Compound & Space group & Method & Volume per atom [A^3/atom] \\
\hline
RuNbO4 & I41md & r2SCAN meta-GGA & 11.2 \\